Calculated properties

Within LAK on r2SCAN geometries, an In atom (bonded to 5 O; to 6 O without the defect; 2.58 Å from the defect) at an O vacancy holding one H (charge -1; as H on metal; the missing O was bonded to 2 In, 1 Ga and 1 Zn; nearest metals Zn at 1.9 Å, Ga at 2.0 Å, In at 2.6 Å, In at 2.8 Å and Ga at 3.2 Å) in amorphous InGaZnO4 of low density (5.53 g/cm³) (remark: such values missed their lab check, which had only other elements; a learned potential made the glass; metals trap two of the electrons, and in HSE06 such forms are almost never as stable as charge +1) is found to have a quadrupole coupling C_Q of ¹¹⁵In of 231 MHz.